DFT results

r2SCAN+rVV10 run on a single Cu adatom on Mo(110) with Au in a quarter of its top layer (remark: not checked against measurements; the added element's arrangement is assumed) finished: lowest hopping diffusion barrier = 0.567 eV, exchange-mechanism migration barrier of the adatom at the surface = 0.497 eV
RPBE run on a single Mo adatom on Cu(100) with Pt in a quarter of its top layer (remark: not checked against measurements; functionals disagree on its spin; the added element's arrangement is assumed) finished: lowest hopping diffusion barrier = 0.629 eV, exchange-mechanism migration barrier of the adatom at the surface = 0.590 eV